DFT results

formula, symmetry, system, theory, remark, result
Se4 Ti3, P63/m, "molybdenum-for-titanium substitution, 1 of 12 replaced", r²SCAN+SOC, "doubtful: the average over energy may be far from the value at the Fermi level itself, and can even change the other way", density of states within about 0.4 eV of the Fermi energy 0.594 states/eV per atom
Co2 Fe4 Ni5 Pt5, Amm2, "neutral cobalt on the nickel site (site 4 of 4), 32 atoms/cell", DFT-r2SCAN, -, density of states within about 0.4 eV of the Fermi energy 0.591 states/eV per atom; DOS spin polarization near E_F -46.18 %; M_tot per cell 44.53 Bohr magnetons; maximum site-projected spin moment 3.325 Bohr magnetons
Al8 In1 Sr5, R-3m, "barium-for-strontium substitution (18-fold site), 1 of 20 replaced", optB86b-vdW, -, density of states within about 0.4 eV of the Fermi energy 0.472 states/eV per atom
Sb2 Ta1 Ti5, P-4m2, -, r²SCAN+SOC, -, density of states within about 0.4 eV of the Fermi energy 1.294 states/eV per atom